Calculated properties

Calculations on Er(ClO₄)₃·H₂O (P1̄) with DFT-r2SCAN yield an elastic stiffness constant C11 of 51.4 GPa, an elastic stiffness constant C12 of 16.0 GPa, an elastic stiffness constant C13 of 15.4 GPa, an elastic stiffness constant C22 of 31.2 GPa, an elastic stiffness constant C23 of 27.1 GPa and an elastic stiffness constant C33 of 47.8 GPa.